r2SCAN+D3(BJ)-ATM predicts that As substituting for N (site 6 of 7) in In4Ga3N7 (space group Cm) (1 in 21) has a substitution energy of 1.94 eV.
SevenNet-l3i5 (machine-learned potential) predicts that As substituting for Sb in Ca2ScSbO6 (space group P21/c) (1 in 4) has a substitution energy of 1.13 eV.
SevenNet-0 (machine-learned potential) gives As_S in MgZn3S4 (space group P-43m, No. 215) (1 in 16) a substitution energy of 2.16 eV.
GGA-PBEsol gives Sn_Mo in 2H-molybdenum(IV) selenide (space group P63/mmc, No. 194) (1 in 8) (remark: doubtful: it includes the strain energy of another functional's geometry) a substitution energy of 4.57 eV.
r²SCAN predicts that Ge substituting for C (next to 1 Ti and 3 W) in WTiSiC3 (space group P3m1) (1 in 12) has a substitution energy of 1.64 eV.
MACE-MPA-0 (machine-learned potential) gives Ga substituting for Mg in MgBi2O6 (space group P42/mnm) (1 in 4) a substitution energy of 0.85 eV.
HSE gives Sb_Bi in Ti6ZnBi (space group P-6m2, No. 187) (1 in 6) a substitution energy of -1.29 eV.
r2SCAN+rVV10 predicts that Re_Mo in Ta3W3Mo (space group R3m, No. 160) (1 in 4) has a substitution energy of -0.53 eV.
SevenNet-0 (machine-learned potential) predicts that Mg_Zn (10-fold site) in ZrCu2Zn10 (space group P-1, No. 2) (1 in 20) has a substitution energy of 0.32 eV.
PET-MAD-S 1.6 (machine-learned potential) gives Cu_Nb in A15 Nb3Si (1 in 24) a substitution energy of 0.94 eV.
PET-OMat-S (machine-learned potential) predicts that P_N (site 2 of 3) in Ti8N4O (space group P-4m2, No. 115) (1 in 8) has a substitution energy of 3.42 eV.
r²SCAN predicts that Co_Cu (site 1 of 2) in luzonite Cu3AsS4 (1 in 15) has a substitution energy of 0.76 eV.
WC predicts that F_O (next to 3 Ga and 1 Ni) in inverse spinel nickel gallium oxide (space group Imma, No. 74) (1 in 16) (remark: not the ground state; doubtful: it includes the strain energy of another functional's geometry) has a substitution energy of 0.63 eV.
TM predicts that Ni_As (8-fold site) in NbAs2 (niobium diarsenide) (space group C2/m, No. 12) (1 in 24) (remark: doubtful: it includes the strain energy of another functional's geometry) has a substitution energy of 2.55 eV.
HSE predicts that Ag_Fe in L12 FePd3 (1 in 8) has a substitution energy of 1.02 eV.
r2SCAN+D3(BJ)-ATM gives Ca_Ba (10-fold site) in Ba2GeBi2 (space group C2/m, No. 12) (1 in 12) a substitution energy of 0.82 eV.
GGA-PBEsol predicts that Cd substituting for In (site 2 of 3) in In2GaAlSb4 (space group P-4m2) (1 in 8) has a substitution energy of 0.46 eV.
GGA-PBEsol gives Br_Po in Ra2CuPoO6 (space group Fm-3m, No. 225) (1 in 4) a substitution energy of 3.40 eV.
r²SCAN predicts that Y_Ba (site 1 of 2) in Ba3ScIr2O9 (space group P-3m1, No. 164) (1 in 6) has a substitution energy of -1.37 eV.
r²SCAN predicts that Cr_Si in MgCu2SiS4 (space group Pmn21, No. 31) (1 in 4) has a substitution energy of 0.55 eV.
r2SCAN+SOC gives Al_Sn in Hf4SnC2Bi (space group P-6m2, No. 187) (1 in 4) (remark: doubtful) a substitution energy of 0.19 eV.
N12 gives Al substituting for Cd (site 3 of 3) in PbCdS2 (space group P1) (1 in 6) (remark: doubtful: it includes the strain energy of another functional's geometry) a substitution energy of 0.01 eV.
OFR2 gives Zr_Pt in Pt2Al3 (space group P-3m1, No. 164) (1 in 18) (remark: doubtful: it includes the strain energy of another functional's geometry) a substitution energy of 4.45 eV.
r2SCAN+rVV10 predicts that Ga_B in LaMn2BSi2 (space group P4/mmm, No. 123) (1 in 4) has a substitution energy of 1.36 eV.